compound  symmetry  case  method  remark  result
the reaction TiI4(g) + 2 Si2H6(g) → TiSi2(s) + 2 SiI2(g) + 6 H2(g)  -  -  ωB97M(2) with measured sublimation enthalpies and rev-vdW-DF2's formation energy of the solid  the same calculation in ωB97M-V missed its lab check  ΔH(298 K) of reaction 2.00 eV
Ru (0001), bare  -  (1,3-cyclohexadiene)(p-cymene)ruthenium adsorbed on a full inhibitor layer of butanethiol (bound by BuSH → C4H9S* + ½ H2; 5.7 per nm²), less one molecule per cell,, 1.57 nm² supercell, gas pressure 10 Pa  transition-state theory on r2SCAN+rVV10  not checked against measurements; with estimated vibrations  log10 θ_mol,eq (fractional, non-reactive) at 250 °C -8.3
gas-phase dissociation SbCl2(NMe2) → SbCl2 + NMe2  -  -  B2GP-PLYP-D3(BJ)//ωB97X-D3(BJ)  not checked against measurements  BDE at 0 K 2.44 eV
wurtzite GaN doped with 8.33% Gd on the cation sites  -  unstressed, disorder represented by a single Ga44Gd4N48 quasirandom cell  PBEsol  the same calculation in r2SCAN+rVV10 missed its lab check  electronic dielectric constant in the basal plane 6.15; ion-clamped dielectric constant parallel to c 6.32
F-covered α-cristobalite SiO2(101), 4.9 F per nm²  -  ligand transfer F* + Hhfac → hfac* + HF, which hands hfac to a top Si atom (originally bonded to 3 O and 1 F), simulation cell with a 1.63 nm² cross-section parallel to the surface  r2SCAN+rVV10  -  zero-point vibrational energy correction to the barrier from the adsorbed state -0.08 eV; zero-point correction to the apparent activation barrier, measured from the separated reactants -0.06 eV; ZPVE correction to the adsorption energy before reaction 0.02 eV; zero-point contribution to the reaction energy with reactants and products both at infinite separation -0.10 eV
InGaZnO4 quenched into the amorphous state at 3 K ps⁻¹  -  Zn atom (bonded to 3 O; to 4 O without the defect; 2.83 Å from the defect) at interstitial H (charge -1; as a hydroxyl; nearest metals In at 2.5 Å, In at 2.5 Å, In at 2.7 Å, Zn at 2.8 Å and Zn at 2.8 Å)  r2SCAN  not checked against measurements; a learned potential made the glass; it may ionize in a larger cell; metals trap two of the electrons, and in HSE06 such forms are almost never as stable as charge +1; includes a lasting rearrangement of the glass; without the cell's charged background, about 0.2 eV higher per unit of positive charge; with the core hole its sign may differ  initial-state Zn 1s core-level shift (CLS) from the mean Zn binding energy in the defect-free film 0.79 eV; Zn 1s binding energy shift without final-state effects, relative to the same atom in the absence of the defect 0.87 eV
amorphous indium gallium zinc oxide with an atomic ratio of In:Ga:Zn = 10:1:1  -  In atom (bonded to 6 O; 3.97 Å from the defect) at an O vacancy holding two H (charge 0; as two H on metals; the missing O was bonded to 3 In and 1 Zn; nearest metals In at 2.1 Å, In at 2.2 Å, Zn at 2.3 Å, In at 3.1 Å and In at 3.2 Å)  LAK on r2SCAN geometries  such values missed their lab check, which had only other elements; a learned potential made the glass  C_Q(¹¹⁵In) 187 MHz
Na-Al co-doped wurtzite ZnO with 16.7% Na and 16.7% Al on the cation sites  -  0 GPa, one Zn32Na8Al8O48 quasirandom supercell, spatially uniform +P to −P switching through P6_3/mmc  r2SCAN  the same calculation in r2SCAN+rVV10 missed its lab check; real films switch at far lower fields  intrinsic E_c from the steepest slope of the path (forward) 17.2 MV/cm; homogeneous-switching coercive field from the path's steepest slope, backward 18.0 MV/cm
bare NiAl(110) surface  -  reacted GeCl4 (split into Cl3Ge (on Al and Ni) and Cl (on Al and Ni)), adsorbed at a surface density of 1.08 × 10¹⁴ per cm²  r2SCAN on r2SCAN+rVV10 geometries  other products may be lower  Φ_(surface+adsorbate) 5.13 eV
hexagonal Al5W  P6322, no. 182  Al on W's site paired with one W vacancy  r2SCAN  this method missed its lab check on diffusion in compounds; its lowest form is Al vacancy plus 2 × Al on W's site; uses lower magnetic states in which it wasn't relaxed  effective formation energy at 300 °C and exact stoichiometry 3.16 eV
amorphous gallium-zinc oxide (1:5 Ga:Zn)  -  O atom (bonded to 4 Zn; 2.96 Å from the defect) at interstitial H (charge -1; as H on metal; nearest metals Zn at 1.6 Å, Zn at 2.7 Å, Zn at 2.8 Å, Zn at 3.0 Å and Zn at 3.2 Å)  r2SCAN  not checked against measurements; a learned potential made the glass; usually not the lowest form at this charge; includes a lasting rearrangement of the glass; without the cell's charged background, about 0.2 eV higher per unit of positive charge; with the core hole its sign may differ  initial-state O 1s core-level shift (CLS) from the mean O binding energy in the defect-free film 0.11 eV; O 1s binding energy shift without final-state effects, relative to the same atom in the absence of the defect -0.14 eV
alpha-YC2  -  (001) surface orientation, in-plane transport direction orthogonal to [100], no grain boundaries, purely diffuse surface scattering  r2SCAN + a Boltzmann size-effect model  not checked against measurements; its bulk resistivity comes from a calculation that missed its lab check  film resistivity ρ at t = 5 nm, T = 295 K 30.4 μΩ cm; film resistivity ρ at t = 10 nm, T = 295 K 24.0 μΩ cm; film resistivity ρ at t = 20 nm, T = 295 K 20.6 μΩ cm
pseudomorphic AlAs on GaAs(001)  -  mean line of the regular As atoms inside the GaAs in a stack  HSE06 ΔSCF  one small model of the interface  ΔE_B(As 3d) relative to AsH3(g) (solid from E_VBM of GaAs, gas from E_vac) -8.39 eV
HF(ads) on Si-terminated WSi2(112), tetragonal phase  -  -  rev-vdW-DF2  -  zero-point energy change on adsorption (ΔZPE) 0.03 eV; Bader net charge Q_ads -0.09 e; Δφ on adsorption at 1.24 nm² per adsorbate 0.35 eV; highest harmonic wavenumber of the adsorbate 3540 cm^-1
gaseous SnCl3(NHtBu)  -  name: (tert-butylamido)trichlorotin  ωB97M-V//ωB97X-D3(BJ)  -  Cl 3p component of the MO hosting the attached electron after geometry relaxation of the anion 41 %; Sn 5s component of the MO hosting the attached electron after geometry relaxation of the anion 32 %; Sn 5p component of the MO hosting the attached electron after geometry relaxation of the anion 18 %; excess-electron orbital RMS radius (optimised anion) 2.3 angstrom
adsorbed TaCl5 on amorphous HfO2 at an OH coverage of 6.7 groups per nm²  -  non-dissociative adsorption, θ = 0.84 nm⁻²  r2SCAN+rVV10  not checked against measurements; one small patch, and a learned potential made the glass; a bond of the surface opens  adsorption energy (negative if bound) -2.47 eV
Si(100)-(2×1) with one OH and one H coadsorbed on each dimer in a non-alternating arrangement along the row  -  C atom (in C9H24HfN3; bonded to 2 H, N and C; one of 3 alike) of the adsorbed product of the step O-H* + Hf(NEtMe)4 → O-Hf(NEtMe)3* + HNEtMe, adsorbed at a surface density of 0.85 × 10¹⁴ per cm²  r2SCAN on r2SCAN+rVV10 geometries  the product may have lower forms  C Bader charge (ground state) 0.39 e; Bader charge on core-ionised C, counting the hole's positive charge -0.75 e; Bader electron gain ΔN of the adsorbate in response to core ionization (overestimates the transferred charge) 0.09; peak-to-peak variation of the initial-state carbon 1s shift among like atoms 0.14 eV
Ni5Al3  Cmmm  Al vacancy, with the a axis shorter than b  r2SCAN  not checked against measurements  migration volume ΔV_m along [010] 2.8 Å^3; attempt frequency for hops along the b axis (Vineyard theory) 25 THz; absolute value of the imaginary vibrational frequency of the transition state for the hop along b 3.4 THz
Al in place of one Rh atom in the top plane of the Rh(100) surface  -  -  RPBE on rescaled rev-vdW-DF2 geometries  the same calculation in rev-vdW-DF2 missed its lab check on pure metals  energy to replace one rhodium atom with aluminum using the elemental solids as reservoirs -1.85 eV; energy change on moving the impurity to this site from an equivalent site 3.7 Å below the surface -0.17 eV
β-Ga2O3  C2/m, no. 12  Bi-on-Ga substitution, ground-state structure at each charge state q  r2SCAN  not checked against measurements  lowest eigenvalue of the elastic dipole tensor in charge state +2, with the Fermi level at the VBM (positive for lattice expansion) 9.5 eV; median eigenvalue of P_ij for q = +2 and E_F = E_v (positive = lattice expansion) 13.5 eV; largest elastic dipole eigenvalue at charge +2, Fermi energy at the valence-band maximum (positive if the lattice expands) 14.7 eV
gaseous CrS3  -  name: chromium trisulfide  ωB97M-V//ωB97X-D3(BJ)  spin-contaminated  contribution of sulfur 3p atomic orbitals to the molecular orbital that loses an electron on vertical ionization 64 %; contribution of chromium 3d atomic orbitals to the molecular orbital that loses an electron on vertical ionization 28 %; contribution of chromium 4s atomic orbitals to the molecular orbital that loses an electron on vertical ionization 5 %; r_rms of the orbital vacated on vertical ionisation 1.9 angstrom
gaseous RuH2(PF3)2  -  name: dihydridobis(trifluorophosphine)ruthenium  binary-encounter-Bethe (BEB) theory on Hartree-Fock orbitals with an ωB97M-V threshold  not checked against measurements; Hartree-Fock's electronic state may differ from DFT's  ⟨σ_ion v⟩ for Maxwellian electrons at kT_e = 2 eV 2.7e-16 m³/s; ⟨σ_ion v⟩ for Maxwellian electrons at kT_e = 3 eV 2.1e-15 m³/s; ⟨σ_ion v⟩ for Maxwellian electrons at kT_e = 5 eV 1.5e-14 m³/s; ⟨σ_ion v⟩ for Maxwellian electrons at kT_e = 10 eV 8.4e-14 m³/s
beta-Si3N4  -  Fe-on-Si substitution, charge +1, spin 5/2, about Cs symmetry, nucleus: Fe with 4 N at 1.84 to 2.00 Å, part of the defect and with the most spin  r2SCAN on HSE06 geometries  transition-metal guests' couplings missed their lab check; a state with opposed spins is lower; not HSE06's ground state; the orbital term is left out, and may be large  isotropic ⁵⁷Fe hyperfine coupling constant A_iso -7.99 MHz; iron-57 axial hyperfine constant (A∥ − A_iso)/2 -2.09 MHz
gaseous AlH3(N(CH3)3)  -  -  PBE0-D3(BJ)  -  electric dipole moment 5.14 D; HOMO energy -7.35 eV; theoretical E_LUMO − E_HOMO 6.91 eV; zero-point energy 377.9 kJ mol⁻¹; standard molar entropy at 298 K 344 J/(mol K)
amorphous Al2O3 with 7.2 OH per nm²  -  reaction [C2H5S2]* + MoO2Cl2 → Cl* + [C2H5S2]MoO2Cl at a full inhibitor layer of 1,2-ethanedithiol (bound by ethanedithiol + OH* → C2H5S2* + H2O; 2.7 per nm²), 1.11 nm² cell  r2SCAN+rVV10  an unconfirmed saddle; one patch of a glass that a learned potential made; the slab has a lower form  reacting Mo-S distance at the transition state 2.41 angstrom; reacting Cl-Al distance at the transition state 2.52 angstrom; reacting Mo-Cl distance at the transition state 2.57 angstrom; reacting S-Al distance at the transition state 2.61 angstrom
CH3CH2CO + O → CH3CHCO + OH reaction with all species adsorbed on Co(0001)  -  -  rev-vdW-DF2  -  breaking C-H bond distance at the TS 1.46 angstrom; r(H···O) of the newly forming bond in the transition structure 1.23 angstrom; ν‡ (magnitude of the imaginary frequency, fixed slab) 1432 cm^-1; q_ads(TS), net Bader charge -1.40 e; ZPE correction to the forward barrier -0.17 eV
freestanding ZrO2 membrane with (001) faces and 2 cation layers, derived from the monoclinic P21/c polymorph  -  pristine surfaces, 2D lattice optimized, areas of the initial as-cut cell  r2SCAN+rVV10  not checked against measurements; the film left that phase as it relaxed, and what it became depends on the search  layer-averaged bond length for cation layer 1 (layer 1 outermost, both faces averaged) 2.056 angstrom
gaseous GeFBr3  -  name: tribromofluorogermane  PBE0-D3(BJ)//ωB97X-D3(BJ)  -  IP_vert 10.71 eV
neutral Sc atom interacting with a neutral Ni atom in vacuum  -  lowest electronic state found, relative to the separated-atom limit  scalar-relativistic PBE0  not checked against measurements  interaction energy at a separation of 1.8 Å -1.289 eV
the second transition state in the aqueous cleavage of the Ge-H bond of GeH2(SiH3)-H (a cluster model of SiGe) by OH⁻  -  3 further explicit waters, etchant at 1 mol/L, direct path with no adduct; at this point: H transfer  B3LYP-D4/C-PCM  -  length of the Ge–H bond to the leaving group 3.344 angstrom; magnitude of the imaginary vibrational frequency 1281 cm^-1
WO2I⁻ formation by electron attachment to gas-phase WO2I2 with loss of a neutral iodine atom  -  -  B2GP-PLYP-D3(BJ)//ωB97X-D3(BJ)  not checked against measurements; includes a large, rough spin-orbit shift  minimum energy thermochemically required for the reaction at 0 K 1.12 eV
C-for-O substitution near the interface of a-SiO2 capping a-InGaZnO4 (model 2)  -  4.0 Å from interface 1 on the amorphous InGaZnO4 side  HSE06  one site in one model; a metastable level; the glass itself may hold the carrier; includes a wider rearrangement of the stack; this method missed its lab check  ε(+2/+1) − E_VBM, a-InGaZnO4 2.52 eV; ε(+1/0) − E_VBM, a-InGaZnO4 2.39 eV; ε(0/-1) − E_VBM, a-InGaZnO4 2.58 eV